Calculated properties

| Crystal | Symmetry | Case | Theory | Remark | Magnetic moment [μB/atom] |
|---|---|---|---|---|---|
| Ni2AgIn2 | - | (11-20) film, about 9 Å thick, with Co for the outermost Ag | BEEF-vdW | - | 0.16 |
| CoPd₂Ni₄ | R3m | (112̄0) slab, 6.4 Å film | optPBE-vdW | - | 0.75 |
| FeBiSbF8 | Cm | - | r²SCAN | - | 0.36 |
| Mg₂VI₆ | P3̄1m | - | r2SCAN+D3(BJ) | - | 0.33 |
| BaCaCoWO₆ | F4̄3m | - | DFT-LDA | - | 0.30 |
| Sc5MnCu4 | P4/mmm | - | EV93 | - | 0.15 |
| Rb₃Mn₂Br₇ | I4/mmm | - | r2SCAN+rVV10 | not the ground state | 0.83 |
| Mn2CoZn | P4mm | - | HISS | - | 2.25 |
| ScMnGe | P6̄2m | (101̄0) slab, 5.6 Å film | GGA-PBEsol | - | 0.93 |
| Y₂Ni₂Se | R3̄m | - | r²SCAN | - | 0.12 |
| EuHg3 | - | (0001) film, about 8 Å thick, with La for the outermost Eu | HSE | - | 0.60 |
| Co₂NiPtCu₆ | Pm | - | GGA-PBEsol | - | 0.31 |
| V₂Pt₃Pd | Cmmm | (010) slab, 11.4 Å film | r²SCAN | - | 0.66 |
| HfNb₂TiO₈ | Cmm2 | - | r²SCAN | - | 0.17 |
| Mn₂SnS₆ | C2/m | nanosheet, 1 layer | r2SCAN+rVV10 | - | 0.67 |
| Cu2FeAlO4 | P-3m1 | (10-10) surface, 9.8 Å film | GGA-PBEsol | doubtful: the run may have ended in a false, metastable or unconverged electronic or spin state | 0.25 |
| MnAlTe₄ | P2/m | nanosheet, 2 layers | rev-vdW-DF2+SOC | - | 0.47 |
| NbCo₆Al₅ | Cmmm | (010) slab, 6.1 Å film | r²SCAN | doubtful | 0.34 |
| CeCrS₃ | Pnma | - | GGA-PBEsol | doubtful | 0.72 |
| VFe₂Pt₂ | - | (001) slab, about 8 Å thick ({110} on the underlying tetragonal axes), with Ni for the outermost Pt | r²SCAN | doubtful | 0.90 |
| Sr₄HfTi₃O₁₁ | Pm | - | HSE | - | 0.11 |
| lacunar spinel V₄GeSe₈ | - | (001) slab, 10.0 Å film | BLYP | - | 0.34 |
| Co₅PdNi₆ | Cmmm | (010) slab, 15.7 Å film | r²SCAN | - | 1.20 |
| Mn2Zr2CGe2 | I4/mmm | (100) surface, 7.6 Å film | GGA-PBEsol | - | 0.40 |
| ReMoAu₁₀ | Imm2 | - | r²SCAN | - | 0.25 |
| CsVS2 | C2/c | (001) surface, 10.3 Å film | GGA-PBEsol | - | 0.37 |
| Fe₂ZnAl | P4/mmm | - | r2SCAN-L | - | 1.08 |
| Rh2O3(II)-type Fe₂O₃ | - | (100) slab, 13.8 Å film | GGA-PBEsol | - | 0.60 |
| Cs₂NiBr₅ | I4mm | (100) slab, 18.8 Å film | r2SCAN+rVV10 | - | 0.12 |
| VO₂ | P1̄ | (010) slab, 5.0 Å film | HSE | - | 0.33 |
| KNdS₂ | R3̄m | - | HISS | - | 0.75 |
| VFeSb | P6₃/mmc | (112̄0) slab, 8.7 Å film | GGA-PBEsol | doubtful | 0.06 |